First-principles data

Calculations on a lone Cu ad-atom on Mo(100) with DFT (PBEsol) yield a place-exchange energy with a surface atom of 0.093 eV.
With r2SCAN+rVV10, we obtain for an isolated Ru adatom on W(110) with 25% Cu in the top layer (remark: the added element's arrangement is assumed) a place-exchange energy with a surface atom of -0.501 eV.
With r2SCAN+rVV10, we obtain for one Ru adatom on the Cu(100) surface biaxially compressed by 3% a place-exchange energy with a surface atom of -0.716 eV.
Calculations on a single Cu adatom on Ta(110) with Co in a quarter of its top layer with DFT (PBEsol) (remark: the added element's arrangement is assumed) yield a place-exchange energy with a surface atom of 0.666 eV.
With RPBE, we obtain for a single Co adatom on Co(0001) with Ge in a quarter of its top layer (remark: the added element's arrangement is assumed) a place-exchange energy with a surface atom of -0.953 eV.